First-principles data

Q: What does DFT (r2SCAN) give for a neutral Ga-on-Mg antisite in Ca2Mg3Ga (space group R-3m) (24-atom cell)?
A: The density of states within about 0.4 eV of the Fermi level is 0.536 states/eV per atom.

Task: estimate the HSE12 result for Ga₄V₂Sc (space group I4/mmm).
Answer: density of states within about 0.4 eV of the Fermi level 0.314 states/eV per atom

Q: What does hybrid DFT (HSE06) give for Fe₂La₂GeSi (space group P4mm)?
A: The density of states within about 0.4 eV of the Fermi level is 0.643 states/eV per atom.

Task: estimate the OFR2 result for Zn substituting for Ni in Ni4CuIn (space group F-43m) (1 in 16) (remark: not the ground state; doubtful).
Answer: density of states within about 0.4 eV of the Fermi level 0.990 states/eV per atom

Q: What does DFT (r2SCAN) give for a neutral missing In atom (V_In) in InNiSc₂ (space group P4/mmm) (periodic cell with 32 atoms)?
A: The density of states within about 0.4 eV of the Fermi level is 0.644 states/eV per atom.

Task: estimate the WC result for Al₄RhSrSi₂ (space group P4/mmm).
Answer: density of states within about 0.4 eV of the Fermi level 0.242 states/eV per atom

Q: What does DFT (PBEsol) give for a substitutional N impurity at the O site (N_O) in anti-ThCr2Si2-type BiLa₂O₂ (1 in every 10 substituted)?
A: The density of states within about 0.4 eV of the Fermi level is 0.176 states/eV per atom.

Q: What does DFT (r2SCAN) give for SnCuPd₂ (space group Pmmm)?
A: The density of states within about 0.4 eV of the Fermi level is 0.439 states/eV per atom.